Computed values

[PBEsol ΔSCF on r2SCAN+rVV10 geometries] clean 4H-SiC(112̄0) surface, surface Si atom (bonded to 3 C, and to O of the adsorbate; level with the adsorbate-free surface's top heavy atom; one of 2 alike) beside reacted acetylacetone (enol) (split into C5H7O2 (on C and Si) and H (on C)), surface concentration Γ = 0.93 nm⁻² (remark: other products may be lower): Si 2p3/2 core ionization energy (relative to the vacuum level of the surface with no adsorbate, calibrated using one experimental peak) = 105.45 eV, Si 2p3/2 chemical shift referenced to the substrate's own Si 2p3/2 line = -0.11 eV
[HSE] m-HfO₂, osmium substituting for hafnium (OsHf), charge -1, spin 1/2, about C1 symmetry, nucleus: O with 1 Os at 2.01 Å and 2 Hf at 2.03 to 2.07 Å, 2.01 Å from the atom with the most spin: ¹⁷O isotropic hyperfine coupling constant = -1.61 MHz, anisotropic part b of the ¹⁷O hyperfine interaction (A∥ = a_iso + 2b) = -5.24 MHz, ¹⁷O NQCC = -3.39 MHz, electric field gradient asymmetry parameter = 0.75, atomic spin population (Voronoi partitioning) = 0.030 electrons, p-orbital spin population in the atom's PAW sphere = 0.013 electrons
[r2SCAN+rVV10] cubic Mg₃CdTe₄ (space group P4̄3m), platinum substituting for magnesium (PtMg), alloy with ordered site occupancies (remark: this charge state isn't settled): Bader charge of the Pt atom in charge state +2 = -0.29 e, Bader charge of the Pt atom in charge state +1 = -0.26 e, Bader charge of the Pt atom in charge state 0 = -0.25 e
[r2SCAN+rVV10//rev-vdW-DF2] CHCHCCHC* on Ir(100) (remark: the same calculation in rev-vdW-DF2 missed its lab check): reaction energy of formation from gaseous CH₄ and gaseous H₂ = 4.44 eV
[TASK on r2SCAN geometries] F-43m 3C-SiC with V impurities filling 3.12% of the Si sites (N_V = 1.5×10²¹ cm⁻³), non-SOC calculation, ordered array of charge-neutral dopants, undoped r2SCAN cell parameters, dopant point group -42m (remark: not checked against measurements; another form is close in energy, and other methods may prefer it): shift of the valence band maximum on doping, referenced to the host atomic cores = -0.116 eV, VBM spectral weight = 94 %, fraction of the valence band edge state on vanadium = 2.5 %, minority-minus-majority spin splitting of the valence band maximum (VBM) = 0.013 eV, CBM shift upon doping, with host-core alignment = -0.011 eV, spectral weight retained by the conduction band edge = 88 %
[GGA-PBEsol] Hf₀.₅Zr₀.₅O₂:Sc,W (6.25 and 3.12 cat%, respectively) in the monoclinic P21/c phase, zero stress, one Zr₁₅Hf₁₄Sc₂WO₆₄ special quasirandom structure (SQS) (remark: not checked against measurements): energy relative to the polar orthorhombic Pca2_1 phase = -54.9 meV per formula unit
[rev-vdW-DF2] Cu(cyclo[CH2CH2CHCHCH2CHCHCH])(hfac) adsorbed on Al/Cu-terminated η2-CuAl(001) (axes b < c < a), hfac: hexafluoroacetylacetonate (remark: close to its periodic image, so may depend on the cell's size): r(Cu–O) within the adsorbate = 2.13 Å, length of the longest O-C bond within the adsorbed species = 1.42 Å, length of the longest C-F bond within the adsorbed species = 1.37 Å
[r2SCAN ΔSCF on r2SCAN+rVV10 geometries] clean Cu(110), Co atom (in C6H5CoO; bonded to 6 C, and to 4 Cu of the surface) of the adsorbed product of the step CoCp(CO)2 → Co(C5H5)(CO)* + CO*, surface concentration Γ = 0.93 nm⁻² (remark: not checked against measurements; the product may have lower forms; less sure for a transition metal in a compound): core-level Co 2p3/2 binding-energy shift (relative to Co bonded to 7 C in gaseous CoCp(CO)2, after adding the adsorbate-free surface's work function) = -3.60 eV, initial-state part of the Co 2p3/2 shift (relative to Co bonded to 7 C in gaseous CoCp(CO)2, after adding the adsorbate-free surface's work function) = -0.34 eV, final-state (screening) part of the Co 2p3/2 shift (relative to Co bonded to 7 C in gaseous CoCp(CO)2, after adding the adsorbate-free surface's work function) = -3.26 eV
[RPBE//rev-vdW-DF2] SiH₂I₂(ads) → SiH₂I(ads) + I(ads) on Si-terminated NbSi₂(101̄2) at an I precoverage of 5.2 nm⁻², supercell area of 1.53 nm² (remark: a lower path, on which other bonds change too, may exist): saddle-point energy with respect to the gaseous reactant = 1.91 eV
[r²SCAN] tetragonal (P42/nmc) ZrO2 with uncompensated vacancies on 1.56% of the O sites, clamped to the polar phase's (111) plane at +2% biaxial strain, in its own lowest orientation, Zr32O63 cell (remark: the same calculation in r2SCAN+rVV10 missed its lab check; the tetragonal cell has distorted in this method): energy relative to the polar orthorhombic Pca2_1 film = 18.0 meV per formula unit
[r2SCAN+rVV10] polar orthorhombic (Pca21) ZrO2, clamped to the polar phase's (011) plane at +2% biaxial strain, in its own lowest orientation: effective number of nearest neighbors of Zr = 6.6, mean bond length of zirconium atoms = 2.154 Å, effective number of nearest neighbors of O = 3.3, mean bond length of oxygen atoms = 2.154 Å
[r2SCAN-D4//ωB97X-D3(BJ)] reactant complex of the gas-phase protolysis Pt(CH3)2(cod) + CH3CH2OH → Pt(CH3CH2O)(CH3)(cod) + CH4, singlet; cod: 1,5-cyclooctadiene (remark: not checked against measurements): ΔH(298 K) relative to separated reactants = -29.2 kJ/mol
[rev-vdW-DF2] hydroxylated α-cristobalite SiO₂(101) (single silanols, 4.9 OH/nm²), band of the bend of CH bonded to two C and Hf (the highest in wavenumber of 4 such; 2 modes per cell) at the reacting site after the step O-H* + Hf(MeCp)2Me(OMe) → O-Hf(MeCp)2Me* + MeOH, 1.6 nm² surface cell (remark: not checked against measurements; the product may have lower forms): IR band intensity per simulation cell (electric field along the surface normal) = 3.0 km/mol
[PBEsol on r2SCAN geometries] ZrC (space group Fm-3m), Mo migration by the vacancy mechanism, on Zr's site, paired with a vacancy of Zr, rich limits set by the pure elements or spontaneous vacancies, ignoring other compounds (remark: the same calculation in r2SCAN missed its lab check; a lower path may be missing; diffusion in real samples may be far faster): activation energy for diffusion including vacancy formation in the zirconium-rich limit = 12.41 eV, activation energy for diffusion including vacancy formation in the carbon-rich limit = 11.44 eV
[PBEsol on HSE06 geometries] c-BN, carbon–vacancy complex (CN–VN), charge -1, spin 1/2, about Cs symmetry, nucleus: B with 4 N at 1.55 to 1.56 Å, 2.52 Å from the atom with the most spin, mean of 2 alike: ¹¹B isotropic HFCC = 9.81 MHz, b(¹¹B) (A∥ = a + 2b) = 1.12 MHz, CQ(¹¹B) = -0.09 MHz, atomic spin population (Voronoi partitioning) = 0.011 electrons
[transition-state theory with Eckart tunneling on r2SCAN-D4//ωB97X-D3(BJ)] gas-phase insertion TaH3Cp2 + SiHCl → TaH2(SiH2Cl)Cp2 (remark: the same calculation in ωB97M-V missed its lab check on rates; in ωB97M-V at 300 °C it's limited by collisions, so only an upper bound; overstated, as the saddle lies below the reactants; may be far slower at low pressure): log10 of the bimolecular rate constant in cm³/(molecule·s) at 100 °C (high-pressure limit) = -9.5, log10 of the bimolecular rate constant in cm³/(molecule·s) at 200 °C (high-pressure limit) = -9.5, log10 of the bimolecular rate constant in cm³/(molecule·s) at 300 °C (high-pressure limit) = -9.4, log10 of the bimolecular rate constant in cm³/(molecule·s) at 400 °C (high-pressure limit) = -9.4
[r2SCAN on r2SCAN+rVV10 geometries] bare Cu2O(111), Si atom (in C3H7Cl2Si; bonded to C and 2 Cl, and to O of the surface) of reacted Si(nPr)Cl3 (split into C3H7Cl2Si (on Cu and O) and Cl (on Cu)), coverage 0.81 per nm² (remark: another termination may be more stable; the surface is metastable, as it has a lower form; includes a rearrangement of the slab; other products may be lower; less sure, as electrons probably drifted into a level that the hole pulls down): final-state Bader charge of Si, including the core-hole charge = 2.26 e, Bader electrons gained by the adsorbate upon core-hole creation (overestimates the charge transfer) = 0.42
[PBEsol on rescaled r2SCAN geometries] orthorhombic ZrSi₂ (space group Cmcm), chlorine at an interstitial site (Clᵢ), Cl_Si plus the kicked-out Si atom, p_HCl = p_H₂ = 1 bar, competing compounds not considered (remark: not checked against measurements): log₁₀ ceq (dissolved Cl atoms per host atom, T = 100 °C) = -69.6, log₁₀ ceq (dissolved Cl atoms per host atom, T = 400 °C) = -40.6, log₁₀ ceq (dissolved Cl atoms per host atom, T = 800 °C) = -27.1
[r2SCAN+rVV10] initially bare β-Si3N4(10-10), after adsorbing 6.8 HBr per nm², removal of one surface atom as SiBr4(g), 1.32 nm² cell (remark: not checked against measurements; a rebuilt layer, which a real surface needn't reach; an upper bound): energy cost of removal at the easiest site found, with any ligands abstracted from the surface = 2.13 eV
[HSE] an O vacancy with 2 N in place of 2 O beside it near the interface of amorphous ZrO2 on amorphous Al2O3, 0.1 Å into the amorphous Al2O3 from interface 1 (remark: one site in one model; involves a charge at which two N have bonded as N2 or its anion; a nearby site is lower; a lower state of another sort isn't counted; includes a wider rearrangement of the stack; this method missed its lab check): +5/+3 trap level above the valence band edge of amorphous ZrO₂ = 2.23 eV, +4/+3 trap level above the valence band edge of amorphous ZrO₂ = 2.29 eV, +3/+2 trap level above the valence band edge of amorphous ZrO₂ = 2.33 eV
[HSE06 on r2SCAN+rVV10 geometries] barium substituted for lead at the head-to-tail 90° (101) domain boundary in tetragonal PbTiO₃, DW area 89 Å² per defect, defect charge state 0, frac. coords. (0, 0, 0) in the nonpolar parent cell (remark: not checked against measurements): binding energy of the defect to the domain wall, positive for attraction = 0.074 eV, absolute domain-to-domain energy difference of the defect = 0.002 eV
[HSE06 ΔSCF on r2SCAN+rVV10 geometries] unpassivated germanium (100) in the p(2×2) tilted-dimer structure, C atom (bonded to H, 2 C and Pt) of intact adsorbed Pt(MeCp)Me3, surface concentration Γ = 0.78 nm⁻² (remark: not checked against measurements; partly dissociated, with a bond stretched by over 18%; at best metastable, as a reacted form is lower; less sure, as electrons probably drifted into a level that the hole pulls down): core-level C 1s binding-energy shift (relative to C bonded to H, 2 C and Pt in gaseous Pt(MeCp)Me3, 1.42, 1.43 and 2.33 Å from its heavy neighbours) = -0.91 eV
[HSE] rutile TiO2 (space group P42/mnm), Fe on Ti's site, net spin 3 μB at charge +1 and 4 μB at charge 0 (remark: one charge is never the lowest (negative U); the spin is unsure; a lower electronic state was found; depends on the cell's size; from an extrapolated curve; such values missed their lab check): E(q = +1, Req of q = 0) − E(q = +1, Req of q = +1) = 1.02 eV, S (q = +1, from the q = 0 geometry) = 29
[r2SCAN+rVV10//rev-vdW-DF2] SiH₃SiHSiH₂(ads) → SiH₂SiH(ads) + SiH₃(ads) on mixed-terminated (Co/Si) CoSi₂(110) (remark: not checked against measurements): reaction energy E_rxn, non-interacting separate adsorbates = -1.22 eV